First-principles data

formula & symmetry & method & result \\
\hline
Co$_{4}$NiAl$_{5}$ & P4/mmm & DFT (r2SCAN) & average Bader volume of Co 17.9 Å³; average Bader volume of Ni 17.3 Å³; average Bader volume of Al 5.1 Å³ \\
K2Bi8Se13 & C2/m & r²SCAN+rVV10 & average Bader volume of K 22.1 Å³; average Bader volume of Bi 24.3 Å³; average Bader volume of Se 34.0 Å³ \\
Ca2YAgAu2In3 & Amm2 & DFT (r2SCAN) & average Bader volume of Ca 13.9 Å³; average Bader volume of Y 16.4 Å³; average Bader volume of Ag 23.8 Å³; average Bader volume of Au 31.6 Å³; average Bader volume of In 26.3 Å³ \\
MgZrIn & Amm2 & DFT (r2SCAN) & average Bader volume of Mg 8.9 Å³; average Bader volume of Zr 23.2 Å³; average Bader volume of In 33.3 Å³ \\
AgMn(SO$_{4}$)$_{2}$ & C2/m & r²SCAN+U & average Bader volume of Ag 19.1 Å³; average Bader volume of Mn 7.9 Å³; average Bader volume of S 3.5 Å³; average Bader volume of O 14.4 Å³ \\
Rb$_{2}$PbO$_{3}$ & Cmc2$_{1}$ & DFT (r2SCAN) & average Bader volume of Rb 26.1 Å³; average Bader volume of Pb 17.0 Å³; average Bader volume of O 17.7 Å³ \\
Mg$_{3}$In$_{5}$Ga$_{3}$ & P$\bar{6}$2m & DFT (r2SCAN) & average Bader volume of Mg 8.2 Å³; average Bader volume of In 30.5 Å³; average Bader volume of Ga 25.3 Å³ \\
KMo2Br11 & P-1 & r²SCAN+U+rVV10 & average Bader volume of K 22.0 Å³; average Bader volume of Mo 13.3 Å³; average Bader volume of Br 33.1 Å³ \\
SrAuZnSn2 & I-4m2 & DFT (r2SCAN) & average Bader volume of Sr 20.8 Å³; average Bader volume of Au 28.1 Å³; average Bader volume of Zn 18.7 Å³; average Bader volume of Sn 28.6 Å³ \\
Sr$_{2}$Cu$_{4}$SbAs$_{3}$ & P$\bar{4}$m2 & DFT (r2SCAN) & average Bader volume of Sr 18.3 Å³; average Bader volume of Cu 15.1 Å³; average Bader volume of Sb 25.7 Å³; average Bader volume of As 24.3 Å³ \\
MgMnRh2 & P4/mmm & DFT (r2SCAN) & average Bader volume of Mg 4.9 Å³; average Bader volume of Mn 11.0 Å³; average Bader volume of Rh 20.4 Å³ \\
Na$_{2}$LiHgCl$_{5}$ & Cmc2$_{1}$ & r²SCAN+rVV10 & average Bader volume of Na 10.1 Å³; average Bader volume of Li 3.5 Å³; average Bader volume of Hg 19.4 Å³; average Bader volume of Cl 31.7 Å³ \\
Fe$_{2}$CrO$_{5}$ & Cmcm & r²SCAN+U & average Bader volume of Fe 7.9 Å³; average Bader volume of Cr 7.1 Å³; average Bader volume of O 13.2 Å³ \\
Ca$_{2}$Pd$_{3}$O$_{8}$ & C2/m & DFT (r2SCAN) & average Bader volume of Ca 12.5 Å³; average Bader volume of Pd 11.2 Å³; average Bader volume of O 13.4 Å³ \\
TiTa4Fe5 & P4/mmm & DFT (r2SCAN) & average Bader volume of Ti 10.1 Å³; average Bader volume of Ta 14.6 Å³; average Bader volume of Fe 14.6 Å³ \\
MnVO(PO$_{4}$) & P$\bar{1}$ & r²SCAN+U & average Bader volume of Mn 12.9 Å³; average Bader volume of V 8.1 Å³; average Bader volume of P 2.8 Å³; average Bader volume of O 13.7 Å³ \\
caesium heptafluoroxenate & P2$_{1}$3 & DFT (r2SCAN) & average Bader volume of Cs 36.0 Å³; average Bader volume of Xe 11.1 Å³; average Bader volume of F 15.3 Å³ \\
BaFe(AsO$_{4}$)$_{2}$ & C2/m & r²SCAN+U & average Bader volume of Ba 25.0 Å³; average Bader volume of Fe 6.8 Å³; average Bader volume of As 7.9 Å³; average Bader volume of O 15.1 Å³ \\
BiWO$_{2}$ & R$\bar{3}$m & r²SCAN+U & average Bader volume of Bi 26.8 Å³; average Bader volume of W 14.6 Å³; average Bader volume of O 12.2 Å³ \\
NASICON-type KHf$_{2}$(PO$_{4}$)$_{3}$ & - & DFT (r2SCAN) & average Bader volume of K 21.2 Å³; average Bader volume of Hf 9.9 Å³; average Bader volume of P 2.7 Å³; average Bader volume of O 17.1 Å³ \\
La$_{6}$AuAs$_{5}$ & C2/m & r²SCAN+rVV10 & average Bader volume of La 23.3 Å³; average Bader volume of Au 35.7 Å³; average Bader volume of As 35.5 Å³ \\
Hf$_{2}$ZrAu & P4/mmm & DFT (r2SCAN) & average Bader volume of Hf 20.1 Å³; average Bader volume of Zr 19.0 Å³; average Bader volume of Au 24.6 Å³ \\
SrEu$_{2}$Al$_{2}$Ge$_{4}$ & C2/m & DFT (r2SCAN) & average Bader volume of Sr 20.2 Å³; average Bader volume of Eu 20.8 Å³; average Bader volume of Al 10.5 Å³; average Bader volume of Ge 32.0 Å³ \\
Mg4RhPt & C2/m & DFT (r2SCAN) & average Bader volume of Mg 6.8 Å³; average Bader volume of Rh 37.6 Å³; average Bader volume of Pt 38.2 Å³ \\